At the harmonic transition-state theory on rev-vdW-DF2 level, the conversion of adsorbed Ir(acac)(CO)2 into Ir(CH3C(O)CC(CH3)O)(CO)2* and H* on Ir(211) pre-covered with 6.6 CH3 species nm⁻² (1.82 nm² cell, acac: acetylacetonate) (remark: this method missed its lab check on clean surfaces' barriers; may be too fast, as any rise to the separated fragments isn't counted) shows a log10 of the reactive sticking probability at 300 °C, assuming no blocking by the layer of 0.0. At the r2SCAN + one-dimensional multiphonon theory with HSE06 coupling level, a vacancy–hydrogen defect pair (V_Si–H_i) in 4H-SiC (hexagonal Si site, spin moment 2 μB in charge state -1 and 1 μB in charge state -2, metastable in charge state -2) (remark: the spin is unsure; from an extrapolated curve; other routes probably dominate; such values missed their lab check badly, and real capture can be far faster) shows a hole capture cross-section σ_p at 300 K via direct multiphonon emission, defect charge q = -2 before capture of 2.8e-23 cm². According to PBE0-D3(BJ)//ωB97X-D3(BJ), the gas-phase protolysis Nb(N(CH3)2)5 + N2H4 → Nb(N(CH3)2)4(NH2NH) + HN(CH3)2 (remark: the same calculation in ωB97M-V missed its lab check on transition metals' reaction enthalpies) has a H(products) − H(reactants) at 298 K of -20.5 kJ/mol. According to LAK on r2SCAN geometries, a Ga atom (neighbours O at 1.78, 1.81 and 1.90 Å; H at 1.67 Å; nearest metal Ga at 3.09 Å; 1.67 Å from the defect) at an O vacancy holding one H (charge +1; as H on metal; the missing O was bonded to 2 In and 1 Ga; nearest metals Ga at 1.9 Å, In at 1.9 Å, In at 2.5 Å, Ga at 2.9 Å and Zn at 3.0 Å) in amorphous InGaZnO_x (In/Ga/Zn molar ratio 2/3/1) (remark: such values missed their lab check; a learned potential made the glass; the sign means little, as η is near 1) has a ⁷¹Ga quadrupole coupling constant (C_Q) of -25.2 MHz and an electric-field-gradient (EFG) asymmetry η of 0.92.